Computed values

When the reaction IrCp(CO)* → Ir(CO)* + (Cp)* on Al/Ir-terminated IrAl(110) is calculated with rev-vdW-DF2 (remark: this method puts whole depositions too far uphill), the reaction energy for separately adsorbed reactants and products is 0.52 eV.

We ran r²SCAN on r²SCAN+rVV10 geometries on a C atom (bonded to H and 2 C; one of 5 alike) of intact adsorbed PhSH on Mo(110) surface with a 1/2 ML (2×1) oxygen overlayer in threefold sites (adsorbed at an areal density of 0.89/nm²) and found that its ground-state Bader charge of C is -0.02 e, its Bader charge of C with the core hole (hole charge included) is -1.25 e, its number of electrons gained by the adsorbate on core-hole formation from Bader analysis, which overestimates the charge transfer is 0.62 and its initial-state C 1s CLS range over like atoms (max − min) is 0.27 eV.

We ran PBEsol on wurtzite GaN with Y on 50% of the cation sites (stress-free, one quasi-random Ga24Y24N48 cell, uniform polarization reversal through the layered hexagonal structure) (remark: not checked against measurements) and found that its transition-state energy for polarization switching, relative to the initial polar state is 123.9 meV per formula unit and its energy of the switched state relative to the initial state, with the dopant sites unchanged is 8.3 meV per formula unit.

We ran transition-state theory on optB88-vdW//r²SCAN+rVV10 on the reaction SiMe3(NMe2) → SiMe3* + NMe2* (opening one of the surface's Si-O bonds; SiMe3(NMe2) = (dimethylamino)trimethylsilane) on α-cristobalite SiO2(101) with 4.9 Si-H per nm² (1.63 nm² cell, gas at 10 Pa) (remark: r2SCAN+rVV10 missed its lab check on sticking probabilities; with estimated vibrations) and found that its log10 of the rate constant from the adsorbed state in s⁻¹ at 250 °C is -8.1.

When the gas-phase reaction Ti(OMe)3(SMe) → Ti(OMe)3 + SMe is calculated with ωB97M(2)//PBE0-D3(BJ) (remark: not checked against measurements), the BDE_298 is 284.5 kJ mol⁻¹.

We ran r²SCAN on HSE06 geometries on a Si-on-Hf antisite (Si_{Hf}) in zircon-type hafnium silicate (charge +1, spin 1/2, about C1 symmetry, nucleus: Hf with 8 O at 2.06 to 2.52 Å, 2.15 Å from the atom with the most spin) (remark: a lower, rearranged state exists) and found that its net spin within the atom's Voronoi cell is -0.010 electrons.

We ran CCSD(T)//ωB97X-D3(BJ) on gaseous IrCl(CO) (name: carbonylchloroiridium) (remark: not checked against measurements) and found that its vertical IP is 9.79 eV, its adiabatic IP is 9.20 eV, its EA_v is 3.22 eV, its adiabatic EA is 3.39 eV and its vertical detachment energy (VDE) of the anion is 3.49 eV.

When an O atom (bonded to 3 Ga; 2.90 Å from the defect) at interstitial H (charge +1; as a hydroxyl; nearest metals Ga at 2.5 Å, Zn at 2.6 Å, Ga at 2.8 Å, Ga at 3.4 Å and Zn at 3.5 Å) in amorphous Ga-Zn oxide (Ga:Zn = 5:1) is calculated with HSE06 on r²SCAN geometries (remark: such values missed their lab check; a learned potential made the glass; includes a lasting rearrangement of the glass), the C_Q(¹⁷O) is 6.55 MHz.

We ran r²SCAN+rVV10 on one Xe atom in porous organosilicate glass (SiCOH) with two methyl groups to three Si (modelled as Si27C18O45H54) (at one cell's bottleneck, centred 2.54 Å from the nearest atom of the undisturbed glass, closest contact Xe to H 2.84 Å) (remark: the glass is a bond-switching model) and found that its diffusion jump length λ is 4.4 Å, its largest net atomic displacement in the glass network on barrier crossing is 1.0 Å, its barrier height of that single hop above the higher of its two minima, at coarser numerical settings is 0.14 eV and its activation energy for that single hop out of the deeper well (coarser computational settings) is 0.22 eV.

When the wet chemical oxidation of the Si-Si bond of Si(SiH3)F2-SiH3 (Si cluster model) with aqueous Cl2 (3 extra explicit H2O, [etchant] = 1 M, multistep oxidation pathway) is calculated with ωB97M-V/C-PCM//B3LYP-D4 (remark: this method missed its lab check), the overall free-energy barrier ΔG‡ (25 °C, largest climb from the reactants or any earlier minimum) is 77.6 kJ mol⁻¹ and the log10 of the pseudo-first-order Eyring rate constant per bond in s⁻¹ at 25 °C and 1 mol/L etchant is -0.8.

When tetragonal P42/nmc HfO2 co-doped with Y on 6.25% of cation sites and F on 3.12% of anion sites (stress-free, Hf30Y2O62F2 SQS supercell, one configuration) is calculated with HSE06 on r²SCAN+rVV10 geometries (remark: the same calculation in r2SCAN+rVV10 missed its lab check; the tetragonal cell is distorted, and is tetragonal only on average), the total energy relative to the ferroelectric orthorhombic phase (Pca21) is 63.7 meV per formula unit.

When an H atom (neighbours Zn at 1.81 Å (which has 4 O), Zn at 1.97 Å (4 O), Ga at 2.03 Å (5 O); nearest O at 2.54 and 2.55 Å) at interstitial H (charge -1; as H on metal; nearest metals Zn at 1.8 Å, Zn at 2.0 Å, Ga at 2.0 Å, Ga at 2.8 Å and Zn at 3.1 Å) in amorphous InGaZnO4 (cooled at 3 K/ps) is calculated with HSE06 on r²SCAN geometries (remark: such values missed their lab check, which had only other elements; a learned potential made the glass; usually not the lowest form at this charge), the quadrupolar coupling C_Q(²H) is 0.032 MHz and the asymmetry parameter η of the electric field gradient tensor is 0.58.

When gaseous NbEtCl4 (name: tetrachloro(ethyl)niobium) is calculated with binary-encounter-Bethe (BEB) theory on Hartree-Fock orbitals with an ωB97M-V threshold (remark: not checked against measurements; Hartree-Fock's electronic state may differ from DFT's), the total electron-impact ionization cross section at 100 eV is 20.3 Å², the total electron-impact ionization cross section at 200 eV is 16.0 Å², the total electron-impact ionization cross section at 500 eV is 9.30 Å² and the total electron-impact ionization cross section at 1000 eV is 5.61 Å².

We ran transition-state theory on PBEsol with r²SCAN+rVV10's prefactor on a single Ru adatom on Nb(100) (remark: the same calculation in r2SCAN+rVV10 missed its lab check on barriers) and found that its hop frequency per pathway in the easiest direction at 25 °C is 1.2e-12 s⁻¹, its hop frequency per pathway in the easiest direction at 100 °C is 1e-07 s⁻¹, its hop frequency per pathway in the easiest direction at 250 °C is 0.041 s⁻¹ and its hop frequency per pathway in the easiest direction at 400 °C is 53 s⁻¹.

When a regular Hf-O bond near the interface of amorphous HfO2 on amorphous In2O3 (2.0 Å into the amorphous HfO2 from interface 1, total charge 0, reaction: among the atoms of Hf-O + HF, a step that breaks In-O, In-O, In-O, In-O, In-O, Hf-O, Hf-O, Hf-F, Hf-O, Hf-O and Hf-F and forms In-O, In-O, In-O, In-O, Hf-O, Hf-O, Hf-F, Hf-F, Hf-O and Hf-O) is calculated with RPBE (remark: one path at one site in one model; may include a change elsewhere in the stack; not checked against measurements), the energy of the final state relative to the initial state is 0.41 eV.

When H2O adsorbed on a full inhibitor layer of acetic acid (bound by AcOH + OH* → C2H3O2* + H2O; 3.4 per nm²) on amorphous WO3 with 4.1 OH per nm² (a model of tungsten's native oxide) (1.46 nm² cell) is calculated with HSE06-D3(BJ)//r²SCAN+rVV10 (remark: r2SCAN+rVV10 missed its lab check on layers' densities and losses; one patch of a glass that a learned potential made), the adsorption energy of the intact molecule, negative when bound is -0.92 eV.